Calculated properties

With rev-vdW-DF2, we obtain for the transition state for C penetration into the Mo(100) surface (C coverage 1.3 atoms/nm², between the most stable subsurface sites at depths of up to 2.15 Å and 2.15–4.3 Å) a height of C above the clean surface's top atoms of -3.82 Å, a distance from C to the nearest Mo of 1.99 Å and a Bader charge of C of -1.24 e.
With LC-ωPBE-D3(BJ)/SMD//B3LYP-D4, we obtain for Si-Si bond cleavage in SiH2(SiH3)-SiH3 (a cluster model of silicon) by HF2⁻ in aqueous solution (no additional explicit waters, 1 M etchant, associative pathway) (remark: this method missed its lab check; with so few waters the separated reactants lie too high, so the etchant seems too reactive) a Gibbs energy of the reactant complex relative to the separated reactants (25 °C) of 29.5 kJ/mol, a Gibbs energy of the first transition state relative to the separated reactants (Si-F forms, 25 °C) of 87.0 kJ/mol, a Gibbs energy of the first intermediate relative to the separated reactants (adduct, 25 °C) of 62.2 kJ/mol, a Gibbs energy of the second intermediate relative to the separated reactants (with the bond broken and a new group on the center, 25 °C) of 95.6 kJ/mol and a Gibbs energy of the product complex relative to the separated reactants (25 °C) of -59.4 kJ/mol.
With r2SCAN+rVV10 with HSE06 band edges, we obtain for a substitutional Si impurity at the Sb site in cubic ordered AlSb0.75As0.25 (P-43m, cubic) (chemically ordered alloy, elemental reservoirs (Δμ_i = 0 for all species)) (remark: not checked against measurements) a formation energy with Fermi level in mid gap of 1.03 eV and a most stable charge with Fermi level in mid gap of -1 e.
With harmonic transition-state theory on optB88-vdW//rev-vdW-DF2, we obtain for the reaction SiF* → F* + Si* on Si-terminated ZrSi2(021) (axes c < a < b) (remark: the same calculation in rev-vdW-DF2 missed its lab check on barriers) a log10 of the forward rate constant in s⁻¹ (200 °C) of 1.4, a log10 of the forward rate constant in s⁻¹ (300 °C) of 3.3, a log10 of the forward rate constant in s⁻¹ (400 °C) of 4.7 and a log10 of the backward rate constant in s⁻¹ (300 °C, per site at unit coverages) of 3.0.
Calculations on a Ga atom (bonded to 5 O; 3.15 Å from the defect) at an O vacancy holding one H (charge -1; as H on metal; the missing O was bonded to 1 In and 2 Ga; nearest metals Ga at 1.6 Å, In at 1.7 Å, Ga at 2.1 Å, Ga at 3.2 Å and Ga at 3.8 Å) in amorphous In-Ga oxide (In:Ga = 1:2) with HSE06 on r2SCAN geometries (remark: such values missed their lab check; a learned potential made the glass; metals trap two of the electrons, and in HSE06 such forms are almost never as stable as charge +1; the sign means little, as η is near 1) yield a quadrupole coupling C_Q of ⁷¹Ga of 13.9 MHz.
Calculations on Pd on Ga's site in zinc-blende GaP (F-43m) (net spin 3 μB at charge 0 and 2 μB at charge -1) with HISS (remark: the spin is unsure; such values missed their lab check) yield an emission width at 0 K (electron capture at charge 0) of 0.13 eV and an emission width at 0 K (hole capture at charge -1) of 0.15 eV.
Calculations on the reaction 1/2 F2(g) → F(surface) on clean Au(100) surface after uptake of 0.7 F atoms/nm² (1.34 nm² supercell) with rev-vdW-DF2//r2SCAN+rVV10 (remark: r2SCAN+rVV10 missed its lab check) yield a mean reaction energy (from zero up to this coverage) of -1.98 eV.
With optB88-vdW//rev-vdW-DF2, we obtain for Ru(acac)2(CO)2 adsorbed on Al-terminated RuAl(100) precovered with 2.5 CH3 per nm² (1.61 nm² cell, acac: acetylacetonate) (remark: the same calculation in rev-vdW-DF2 missed its lab check on clean surfaces) an adsorption energy (negative if bound) of -4.84 eV and a change in adsorption energy from the clean surface (positive if weaker) of 0.02 eV.